1. LiCu₂VS₄ [No. 111], temperature: 300: Boltzmann equation in PET-MAD, on a structure that the potential relaxed and DFT didn't mean LTC at 300 K (phonon Boltzmann equation, machine-learned force field) 5.49 W/(m K), lattice thermal conductivity (LTC) along the highest-LTC direction, MLFF-based BTE, 300 K 7.30 W/(m K), κL along the lowest-κ direction at 300 K (MLIP, BTE) 1.86 W/(m K), max-to-min anisotropy ratio of the phonon thermal conductivity at 300 K from BTE calculations with a machine-learned force field 3.91, average lattice thermal conductivity without isotope scattering at 300 K from the Boltzmann transport equation with a machine-learned interatomic potential 5.53 W/(m K), average phonon linewidth as a percentage of frequency at 300 K from a BTE calculation with a machine learning potential (MLP) 2.9 %
2. Zn₂Al₃Sb₃Se₂ [No. 44]: r²SCAN+rVV10 formation energy per atom -0.5 eV atom⁻¹
3. MgMn₂Sb₂ [No. 164]: r²SCAN+rVV10 largest site-resolved magnetic moment 4.17 μB, μ0M 0.00 T, energy by which FM order is favored over the best competing order -244 meV per magnetic atom
4. LiZnAs [No. 129]: a fit to the RPA's screening (on r²SCAN's bands) inverse screening length μ 1.21 Å⁻¹
5. Li₆Tl₂P [No. 65]: DFT-r2SCAN magnetization M 0.0 μB per atom
6. ThPCl [No. 129]: DFT-r2SCAN theoretical density 5.77 g/cm^3, energy relative to competing phases 238 meV per atom, E_coh 5.30 eV atom⁻¹
7. YCu₄Al₈ [No. 139]: DFT-r2SCAN theoretical density 4.77 g/cm^3, energy relative to competing phases -6 meV per atom, E_coh 4.07 eV atom⁻¹, N(EF) 0.25 per eV per atom
8. KCuO₂ [No. 63]: DFT-HSE06 computed VBM–CBM gap 3.0 eV
9. BaAgF₅ [No. 119]: r²SCAN+rVV10 magnetization M 0.0 μB per atom
10. Ca₂YbGa₂H₂ [No. 139]: DFT-PBEsol electrical resistivity of a square nanowire 8 nm wide at 300 K 33.7 μΩ cm
11. YPd₂Be₃ [No. 166]: DFT-PBEsol atomic volume 15 Å3/atom
12. PI₃ [No. 148]: r²SCAN+rVV10 computed VBM–CBM gap 2.1 eV
13. BaOs₄Bi₁₂ [No. 204]: DFT-r2SCAN atomic volume 28 Å3/atom
14. Na₂MgSnTe₄ [No. 121]: r²SCAN+rVV10 atomic volume 37 Å3/atom
15. Sc₂Ru₆C [No. 225]: DFT (LDA) theoretical density 9.78 g/cm^3, N(EF) 1.41 per eV per atom
16. ReAlSi [Ibam]: DFT-r2SCAN magnetization M 0.0 μB per atom